Simulation summary

crystal & space group & case & theory & result \\
\hline
TiPBr & - & nanosheet, -1.5% uniaxial strain in its plane, at right angles to a shortest lattice vector & PET-OMat-S (machine-learned potential) & strain energy E_s 2.949 meV atom⁻¹; σ_2D (uniaxial, tensile positive) -2.222 N/m \\
tetragonal Sr3Ru2O7 & - & -1% uniaxial strain along [100] & MACE-MPA-0 (machine-learned potential) & strain energy E_s 0.478 meV atom⁻¹; uniaxial normal stress (compression negative) -1.143 GPa \\
Bi2Te3 & - & nanosheet, +2% uniaxial strain along a shortest lattice vector & PET-OMat-S+D3(BJ) (machine-learned potential) & strain energy E_s 1.784 meV atom⁻¹; σ_2D (uniaxial, tensile positive) 0.841 N/m \\
inverse perovskite Sr3SnO & - & -2% uniaxial strain along [110] & PBE+D3(BJ) & strain energy E_s 3.231 meV atom⁻¹; uniaxial normal stress (compression negative) -1.967 GPa \\
CsH2AsO4 & P2_1/m & +1% uniaxial strain along [100] & DFT-PBE & strain energy E_s 0.198 meV atom⁻¹; uniaxial normal stress (compression negative) 0.585 GPa \\
AlB2N3 & P6_3mc & -0.5% biaxial strain in the (0001) plane & DFT-PBEsol & strain energy E_s 0.840 meV atom⁻¹; average in-plane stress (tensile positive) -3.516 GPa \\
LiBeAs & P4/nmm & +2.25% biaxial strain in the (110) plane, other dimensions held & DFT-PBE & strain energy E_s 4.718 meV atom⁻¹; average in-plane stress (tensile positive) 2.264 GPa \\
CuAlTe2 & I-42d & +1.2% uniaxial strain along [110] & SevenNet-l3i5 (machine-learned potential) & strain energy E_s 0.729 meV atom⁻¹; uniaxial normal stress (compression negative) 0.697 GPa \\
B2 LuIr & - & +0.5% biaxial strain in the (001) plane & PET-OMat-S (machine-learned potential) & strain energy E_s 0.549 meV atom⁻¹; average in-plane stress (tensile positive) 0.932 GPa \\
Na6PBi & P-6m2 & +2.25% biaxial strain in the (0001) plane, other dimensions held & DFT-r2SCAN & strain energy E_s 7.184 meV atom⁻¹; average in-plane stress (tensile positive) 1.276 GPa \\
Al4PAs2Sb & Pmm2 & +3% biaxial strain in the (001) plane, other dimensions held & GFN1-xTB (tight binding) & strain energy E_s 16.30 meV atom⁻¹; average in-plane stress (tensile positive) 3.656 GPa \\
Na2Te & Fm-3m & +0.8% uniaxial strain along [111] & PBE+D3(BJ) & strain energy E_s 0.236 meV atom⁻¹; uniaxial normal stress (compression negative) 0.302 GPa \\
ordered In0.75Ga0.25N & C2/m & +0.8% biaxial strain in the (001) plane & DFT-PBEsol & strain energy E_s 1.494 meV atom⁻¹; average in-plane stress (tensile positive) 2.685 GPa \\
diamond (C) & - & +3% uniaxial strain along [001] & Tersoff (force field) & strain energy E_s 16.37 meV atom⁻¹; uniaxial normal stress (compression negative) 30.55 GPa \\
CoNi3Si8 & R-3m & +1.12% shear strain between [1-100] and [11-20] & GFN1-xTB (tight binding) & strain energy E_s 0.148 meV atom⁻¹; σ_shear 0.293 GPa \\
RuCoAl2 & I4/mmm & +2% uniaxial strain along [100] & MACE-MPA-0 (machine-learned potential) & strain energy E_s 4.629 meV atom⁻¹; uniaxial normal stress (compression negative) 5.842 GPa \\